Simulation summary

Task: estimate the r2SCAN on r2SCAN+rVV10 geometries result for an Al atom (bonded to 3 C, and to N of the surface) of intact adsorbed AlEt3 on bare (10-10) face of GaN (coverage 1.01 × 10¹⁴ cm⁻²) (remark: at best metastable, as a reacted form is lower).
Answer: Bader charge of Al (ground state) 2.30 e, Bader charge of Al (with the core hole, counting its charge) 2.32 e and adsorbate's gain of Bader electrons with the core hole (which overstates the charge transfer) 0.31

Task: estimate the RPBE//rev-vdW-DF2 result for Ni(dmap)2 adsorbed on Al/Ni-terminated NiAl(110) precovered with 1.8 dmap per nm² (1.64 nm² cell, dmap: 1-dimethylamino-2-propoxide) (remark: the same calculation in rev-vdW-DF2 missed its lab check on clean surfaces; the search may have missed a lower arrangement of the layer).
Answer: adsorption energy (negative if bound) 0.56 eV

Task: estimate the RPBE on rescaled PBEsol geometries result for a freestanding [111]-oriented nanowire, 0.47 nm in diameter, of cobalt metal in #225 (10 atoms per unit cell, T = 300 K, transport along the wire axis) (remark: not checked against measurements; partly reconstructed from the ideal cut; a lower magnetic state may have been missed).
Answer: ballistic conductance (Fermi level shifted by -0.2 eV) 2.82 G₀, ballistic conductance (Fermi level shifted by -0.1 eV) 2.33 G₀, ballistic conductance (Fermi level shifted by +0.1 eV) 2.79 G₀ and ballistic conductance (Fermi level shifted by +0.2 eV) 2.52 G₀

Q: What does RPBE give for Ti-for-Al substitution at the CSL interface of NiAl(110) and 3C-SiC(111) (Si-terminated) (solute coverage 1 atom per 1.16 nm², 10:14 coincidence cell, 10.9° rotation, SiC strained 1.4% and -0.6%) (remark: the same calculation in r2SCAN missed its lab check; an idealized interface, with no sites tried inside the SiC; includes a transfer of charge that parted faces wouldn't have)?
A: The Rice-Wang change in the work of separation per solute atom (negative if embrittling) (solute on the SiC fracture surface) is 1.86 eV.

Task: estimate the HSE06 result for a hafnium–gallium defect pair (Hf_Al–Ga_Al) in sapphire (aluminum(III) oxide) (charge 0, spin 1/2, about C3 symmetry, nucleus: Hf with 6 O at 2.04 to 2.09 Å, part of the defect, 2.67 Å from the atom with the most spin) (remark: this charge is never the stable one).
Answer: net spin on the atom (in its Voronoi cell) 0.217 electrons, net s spin on the atom (in its PAW sphere) 0.003 electrons, net p spin on the atom (in its PAW sphere) 0.003 electrons and net d spin on the atom (in its PAW sphere) 0.197 electrons

Task: estimate the TASK result for substitutional gallium (Ga_Al) near the interface in an amorphous Al₂O₃-on-InGa₃Zn₂O₈ stack, both layers amorphous (d = 0.3 Å from interface 2 into a-Al₂O₃, local coordination 4 × O) (remark: one site in one model; involves a charge at which the stack's own anions bond to each other; the same calculation in HSE06 missed its lab check).
Answer: effective correlation energy U (charge +1) -0.14 eV

Task: estimate the r2SCAN result for an O atom (bonded to 3 Ga and 1 Zn; to 2 Ga and 1 Zn without the defect; 2.95 Å from the defect) at interstitial H (charge -1; as a hydroxyl; nearest metals Zn at 2.2 Å, Zn at 2.4 Å, Ga at 2.5 Å, Ga at 3.0 Å and Ga at 3.0 Å) in amorphous gallium-zinc oxide (1:1 Ga:Zn) (remark: not checked against measurements; a learned potential made the glass; metals trap two of the electrons; includes a lasting rearrangement of the glass; without the cell's charged background, about 0.2 eV higher per unit of positive charge; with the core hole its sign may differ).
Answer: initial-state O 1s binding-energy shift (relative to its element's mean in the defect-free film) 0.19 eV and initial-state O 1s binding-energy shift (relative to the same atom without the defect) 0.42 eV

Task: estimate the r2SCAN result for a threefold-coordinated Si atom bonded to one Ge, one O and one Si near the interface of SiO₂ with Si₀.₅Ge₀.₅(001) pseudomorphically strained to Si (0.7 Å into the Si0.5Ge0.5 from interface 2, total charge -1, reaction: Si-H + H in a bond of the channel → bare Si + H2) (remark: one path at one site in one model; the bonds that change differ from those named; the products have a lower arrangement; only H's modes are counted, with one too many at the saddle; the same calculation in HSE06 missed its lab check).
Answer: zero-point correction to the forward barrier (with hydrogen) -0.086 eV, zero-point correction to the forward barrier (with deuterium) -0.061 eV, zero-point correction to the reverse barrier (with hydrogen) -0.063 eV, zero-point correction to the reverse barrier (with deuterium) -0.045 eV, zero-point correction to the reaction energy (with hydrogen) -0.022 eV and zero-point correction to the reaction energy (with deuterium) -0.016 eV

Task: estimate the rev-vdW-DF2 result for HCO adsorbed on Mo(321) precovered with 2.4 (Cp) per nm² (1.67 nm² cell) (remark: this method missed its lab check on clean surfaces; the layer rearranges into a lower form than its reference).
Answer: formation energy (against CH4(g), H2O(g) and H2(g)) 0.33 eV

Q: What does LAK on r2SCAN geometries give for a Ga atom (bonded to 4 O at 1.80 to 1.87 Å) (the lower in coupling of 2 such) in amorphous gallium-zinc oxide (5:1 Ga:Zn) (defect-free quenched configuration #3) (remark: such values missed their lab check; a learned potential made the glass)?
A: The quadrupole coupling C_Q of ⁷¹Ga is -12.3 MHz.

Task: estimate the HSE06 result for a vacancy–nitrogen defect pair (V_O–N_O) in rhombohedral lanthanum aluminium oxide in #167 (most stable geometry for each charge state) (remark: rough, as the host's stress is far from linear; the supercell may bias an open shell's anisotropy; not checked against measurements).
Answer: slope of the formation energy with tensile biaxial strain in the (001) plane (charge 0) -13 meV/%, slope of the formation energy with tensile strain under uniaxial stress along [100] (charge 0, minimum over orientations) -61 meV/% and slope of the formation energy with tensile strain under uniaxial stress along [100] (charge 0, maximum over orientations) 48 meV/%

Task: estimate the r2SCAN on HSE06 geometries result for C on N's site next to O on N's site in h-BN in P63/mmc (at the measured lattice, charge +1, spin 1/2, about Cs symmetry, nucleus: O with 3 B at 1.47 to 1.50 Å, part of the defect, 2.54 Å from the atom with the most spin) (remark: in a test radical the isotropic part was over 25% off the all-electron value).
Answer: isotropic ¹⁷O hyperfine coupling a -0.50 MHz and axial ¹⁷O hyperfine coupling b (A∥ = a + 2b) -1.09 MHz

Q: What does BEEF-vdW on rev-vdW-DF2 geometries give for an ordered monolayer of the phosphonic acid C6H2F5O3P (R-PO(OH)2 → RPO3H* + ½ H2, R = pentafluorophenyl) on bare Cu(111) substrate (Γ = 3.64 molecules nm⁻², 2/cell) (remark: this kind of calculation missed its lab check; such changes were mostly too negative)?
A: The change in work function on coating is 0.43 eV.

Q: What does r2SCAN on r2SCAN+rVV10 geometries give for an N atom (in C4H13N2Si; bonded to 2 C and Si; accepting an H bond from O) of the adsorbed product of the step O-H* + SiH(NMe2)3 → O-SiH(NMe2)2* + HNMe2 on hydroxylated anatase TiO₂(001) surface (4.7 terminal OH/nm²) (coverage 0.78 × 10¹⁴ cm⁻²) (remark: the real surface's full reconstruction is left out; the product may have lower forms)?
A: The Bader charge of N (ground state) is -1.52 e, the Bader charge of N (with the core hole, counting its charge) is -1.32 e and the adsorbate's gain of Bader electrons with the core hole (which overstates the charge transfer) is 0.15.

Q: What does r2SCAN+rVV10 + harmonic transition-state theory on rescaled r2SCAN geometries and vibrations give for boron hopping between interstitial positions in tantalum disilicide in #180 (slowest axis ∥ [001]) (remark: not checked against measurements; most of the impurity would be trapped at vacancies, so a measured diffusivity would be lower)?
A: The log10 of the diffusivity in m²/s (100 °C) is -35.6, the log10 of the diffusivity in m²/s (400 °C) is -22.3, the log10 of the diffusivity in m²/s (800 °C) is -16.2, the activation energy of diffusion (Arrhenius slope at 400 °C) is 2.20 eV and the log10 of the diffusion prefactor D0 in m²/s (400 °C) is -5.8.

Q: What does RPBE ΔSCF on r2SCAN+rVV10 geometries give for a Cl atom (in ClMoO2; bonded to Mo) of reacted MoO2Cl2 (split into ClMoO2 (on W) and Cl (on W)) on W(110) surface with a 1/2 ML (2×1) oxygen overlayer in threefold sites (coverage 0.88 × 10¹⁴ cm⁻²) (remark: not checked against measurements; other products may be lower)?
A: The core-level Cl 2p3/2 binding-energy shift (relative to Cl bonded to Mo in gaseous MoO2Cl2, after adding the adsorbate-free surface's work function) is -3.10 eV.

Q: What does RPBE on rescaled r2SCAN geometries give for P bound to the Ti vacancy in titanium(IV) carbide in #225 (remark: not checked against measurements; the lowest interstitial has a host atom off its site, which may take a high barrier to reach; in the undisturbed crystal it would dissolve less, bind to vacancies more strongly and perhaps move faster; the lone vacancy reconstructs, with host C displaced off the lattice sites)?
A: The log10 of the vacancies per host atom needed to trap half of the P (100 °C) is -61.8, the log10 of the vacancies per host atom needed to trap half of the P (400 °C) is -34.0 and the log10 of the vacancies per host atom needed to trap half of the P (800 °C) is -21.1.

Task: estimate the HSE06 result for a magnesium–boron defect pair (Mg_Si–B_Si) in 4H-carborundum (both defects at cubic (k) sites of the Si sublattice, net magnetic moment 1 μB at q = -2 and 0 μB at q = -3, not the lowest-energy form but a metastable one at q = -3) (remark: the pair isn't bound at some charges).
Answer: mass-weighted displacement ΔQ between the charge states (-2/-3) 0.74 amu^½ Å and largest displacement of an atom between the charge states (-2/-3) 0.07 Å

Task: estimate the LAK with a full core hole on r2SCAN geometries result for an O atom (neighbours Ga at 1.87 Å (which has 4 O), Ga at 1.93 Å (4 O), Ga at 2.01 Å (4 O); 1.69 Å from the defect) at an O vacancy (charge +2; the missing O was bonded to 3 Ga; nearest metals Ga at 1.7 Å, Ga at 2.1 Å, Ga at 2.2 Å, Ga at 2.4 Å and Ga at 3.2 Å) in amorphous indium-gallium oxide (1:5 In:Ga) (convolved with a 1 eV broadening function, energies calibrated on the observed peak of ZnO) (remark: such values missed their lab check; a learned potential made the glass).
Answer: onset of the O K-edge absorption (where the cross-section reaches 0.25 Mb) 532.74 eV, centroid of the O K-edge absorption (over 528 to 548 eV) 538.34 eV, peak energy of the O K-edge absorption (1st of 3 peaks) 534.5 eV, peak energy of the O K-edge absorption (2nd of 3 peaks) 537.5 eV and peak energy of the O K-edge absorption (3rd of 3 peaks) 542.3 eV

Task: estimate the r2SCAN+rVV10 on r2SCAN geometries result for an extra Ti atom in fluorosilicate glass (SiOF) with 7% F (charge 0, mean over cells' lowest sites) (remark: not checked against measurements; the glass is a bond-switching model).
Answer: solution energy (against bulk Ti) 2.02 eV and solution energy (against a free Ti atom) -2.86 eV

Q: What does TASK on r2SCAN geometries give for Hf-doped InGaZnO₄ (R3m, 4% of Zn sites, 4.9×10²⁰ cm⁻³) (Ga and Zn on separate crystal planes, periodically arranged neutral dopants, cell fixed to the undoped r2SCAN one, spin-orbit interaction omitted) (remark: not checked against measurements)?
A: The Fermi level above the conduction band edge is 1.043 eV.

Q: What does r2SCAN+rVV10 on rev-vdW-DF2 geometries give for an ordered monolayer of the phosphonic acid C4H11O3P (R-PO(OH)2 → RPO3* + H2, R = butyl) on bare Al(111) substrate (remark: not checked against measurements; a thicker slab binds a little more weakly; a small difference, which magnifies errors)?
A: The reaction energy per added molecule (on going from 3.63 to 4.15 per nm², negative if favourable) is -3.6 eV.

Q: What does rev-vdW-DF2 give for Rh(PF3)2 adsorbed on Rh(100) (remark: a ligand is bound by another atom than usual)?
A: The shortest bond from adsorbate Rh to surface Rh is 2.54 Å, the shortest bond from adsorbate P to surface Rh is 2.27 Å, the Rh-F bond length within the adsorbate is 2.33 Å and the longest F-P bond length within the adsorbate is 1.70 Å.

Q: What does r2SCAN give for interstitial lithium atom at a 30° Shockley partial dislocation in carbon in #227 (Burgers vector 1/6⟨112⟩, line along ⟨110⟩, glide plane (111), core structure: glide set, with its core atoms paired along the line, one defect per 10.1 Å of line) (remark: this method missed its lab check in Si)?
A: The binding energy to the dislocation (positive if they attract, charge +1) is 2.80 eV.